Simulation summary

At the PBEsol level, W_6/α-MoO3(010) (clean surface) (lowest-energy structure found, unreacted with the surface) (remark: the same calculation in r2SCAN+rVV10 missed its lab check; may include a change of the surface itself; an atom lies within the surface; rests on an intact structure that is metastable against reacting with the surface) shows a dissociation energy into adsorbed 3-atom and 3-atom clusters of -1.67 eV.
At the r²SCAN+rVV10 level, a 6-atom Cu cluster on Si(111), with one CH3 on each top Si atom (lowest form found, unreacted with the surface) (remark: this method missed its lab check; includes a change of depth between the clusters; rests on an intact structure that is metastable against reacting with the surface) shows a dissociation energy into adsorbed 3-atom and 3-atom clusters of -0.63 eV.